Compound  System  Functional  Shortest C-Ru distance from the solute [Å]  Bader charge of the C solute [e]  Voronoi volume of the C solute [Å³]
C at the (21-31) TB in hcp Ru  lowest-energy site, one solute atom per 0.93 nm²  r2SCAN  2.01  -0.82  10.1